## bare Ru(0001), reaction [C4H9S]* + CoCp2 → C5H5* + [C4H9S]Co(C5H5) (CoCp2 = bis(cyclopentadienyl)cobalt) at a full inhibitor layer of butanethiol (bound by BuSH → C4H9S* + ½ H2; 5.7 per nm²), 1.57 nm² cell, gas at 10 Pa
transition-state theory on r2SCAN+rVV10 results
remark: not checked against measurements; from a constrained structure, not a true saddle; with estimated vibrations
log10 A (s⁻¹), reaction from the adsorbed state, 250 °C: 11.7
common logarithm of the forward reaction rate coefficient (per second, from the adsorbed state) at 250 °C: -41.5

## clean W(110) surface, reaction Hf(MeCp)2Me2 → Hf(MeCp)Me2* + MeCp* (Hf(MeCp)2Me2 = dimethylbis(methylcyclopentadienyl)hafnium) at a full inhibitor layer of acetylacetone (enol) (bound by Hacac → C5H7O2* + ½ H2; 2.7 per nm²), surface cell area 1.48 nm², p = 10 Pa
transition-state theory on r2SCAN+rVV10 results
remark: not checked against measurements; from a constrained structure, not a true saddle; the inhibitors move aside, over an unknown barrier; with estimated vibrations
log10 A (s⁻¹), reaction from the adsorbed state, 250 °C: 11.3
common logarithm of the forward reaction rate coefficient (per second, from the adsorbed state) at 250 °C: -57.4

## bare (100) face of TiN, reaction Ru(tmm)(CO)3 → Ru(tmm)(CO)2* + CO* (Ru(tmm)(CO)3 = tricarbonyl(trimethylenemethane)ruthenium) at a full inhibitor layer of diethyl sulfide (bound by Et2S → C2H5S* + C2H5*; 2.2 per nm²), surface cell area 1.78 nm², p = 10 Pa
transition-state theory on r2SCAN+rVV10 results
remark: not checked against measurements; a higher saddle may lie on the way; an unconfirmed saddle; other bonds change too; with estimated vibrations
log10 A (s⁻¹), reaction from the adsorbed state, 250 °C: 13.1
common logarithm of the forward reaction rate coefficient (per second, from the adsorbed state) at 250 °C: -7.9

## dehydrated amorphous SiO2 with 1.4 free OH groups per nm² and strained, exposed Si atoms, reaction O-H* + Mo(PhEt)2 → O-Mo(PhEt)(PhEt·H)* (Mo(PhEt)2 = bis(ethylbenzene)molybdenum), surface cell area 1.45 nm², p = 10 Pa
transition-state theory on r2SCAN+rVV10 results
remark: this method missed its lab check on sticking probabilities; a lower path may exist; one patch of a glass that a learned potential made; the slab has a lower form; with estimated vibrations
log10 A (s⁻¹), reaction from the adsorbed state, 250 °C: 13.8
common logarithm of the forward reaction rate coefficient (per second, from the adsorbed state) at 250 °C: -1.2

## amorphous HfO2 with 6.7 OH per nm², reaction CoCp2 → Co(C5H5)* + C5H5* (CoCp2 = bis(cyclopentadienyl)cobalt), 1.19 nm² cell, gas at 10 Pa
transition-state theory on r2SCAN+rVV10 results
remark: this method missed its lab check on sticking probabilities; a lower path may exist; a spin crossing wasn't calculated; a structure isn't fully relaxed; its electronic state is in doubt; one patch of a glass that a learned potential made; the path was followed in a higher electronic state; the saddle covers only part of the step; with estimated vibrations
log10 A (s⁻¹), reaction from the adsorbed state, 250 °C: 12.6
common logarithm of the forward reaction rate coefficient (per second, from the adsorbed state) at 250 °C: -3.3

## amorphous Si3N4 with 4.3 NH2 and 4.3 NH per nm², reaction N-H* + Ru(tmm)(CO)3 → N-Ru(CO)3(tmm·H)* (Ru(tmm)(CO)3 = tricarbonyl(trimethylenemethane)ruthenium) at a full inhibitor layer of octylphosphonic acid (bound by OctPO3H2 + NH2* → PC8H18O3* + NH3; 4.3 per nm²), less one molecule per cell,, 1.16 nm² cell, gas at 10 Pa
transition-state theory on r2SCAN+rVV10 results
remark: not checked against measurements; a lower path may exist; energies may be too low, as the slab itself rearranged; from a constrained structure, not a true saddle; its edge-sharing tetrahedra may be unusually reactive; one patch of a glass that a learned potential made; the reference layer relaxed to a lower form; the slab has a lower form; with estimated vibrations
log10 A (s⁻¹), reaction from the adsorbed state, 250 °C: 13.2
common logarithm of the forward reaction rate coefficient (per second, from the adsorbed state) at 250 °C: -42.2

## clean Cu(111) surface, reaction [C4H9O3P]H* + Hf(MeCp)2Me(OMe) → [C4H9O3P]Hf(MeCp)2(OMe)* + CH4 (Hf(MeCp)2Me(OMe) = methoxo(methyl)bis(methylcyclopentadienyl)hafnium) at a full inhibitor layer of butylphosphonic acid (bound by BuPO3H2 → PC4H10O3* + ½ H2; 5.4 per nm²), surface cell area 1.48 nm², p = 10 Pa
transition-state theory on r2SCAN+rVV10 results
remark: not checked against measurements; from a constrained structure, not a true saddle; with estimated vibrations
log10 A (s⁻¹), reaction from the adsorbed state, 250 °C: 11.6

## w-CoO(0001) with a bridging OH density of 5.7 × 10¹⁴ cm⁻² (Co native oxide model), reaction O-H* + Ru(tmm)(CO)3 → O-Ru(CO)3(tmm·H)* (Ru(tmm)(CO)3 = tricarbonyl(trimethylenemethane)ruthenium) at a full inhibitor layer of (dimethylamino)trimethylsilane (bound by SiMe3(NMe2) + H* → SiC3H9* + C2H7N; 2.8 per nm²), less one molecule per cell,, surface cell area 1.40 nm², p = 10 Pa
transition-state theory on r2SCAN+rVV10 results
remark: not checked against measurements; with estimated vibrations
log10 A (s⁻¹), reaction from the adsorbed state, 250 °C: 12.9
common logarithm of the forward reaction rate coefficient (per second, from the adsorbed state) at 250 °C: 0.1

## clean Co(0001) surface, reaction RuCpEt(CO)2 → Ru(C5H5)Et(CO)* + CO* (RuCpEt(CO)2 = dicarbonyl(cyclopentadienyl)(ethyl)ruthenium), surface cell area 0.84 nm², p = 10 Pa
transition-state theory on r2SCAN+rVV10 results
remark: this method missed its lab check on sticking probabilities
log10 A (s⁻¹), reaction from the adsorbed state, 250 °C: 13.3
common logarithm of the forward reaction rate coefficient (per second, from the adsorbed state) at 250 °C: 12.3

## clean Mo(110) surface, reaction Si(NCO)4 → Si(NCO)3* + NCO* at a full inhibitor layer of butanethiol (bound by BuSH → C4H9S* + ½ H2; 5.9 per nm²), surface cell area 1.54 nm², p = 10 Pa
transition-state theory on r2SCAN+rVV10 results
remark: not checked against measurements; from a constrained structure, not a true saddle; the inhibitors move aside, over an unknown barrier; the top may be a constrained point on the way into the layer; with estimated vibrations
log10 A (s⁻¹), reaction from the adsorbed state, 250 °C: 7.6
common logarithm of the forward reaction rate coefficient (per second, from the adsorbed state) at 250 °C: -20.3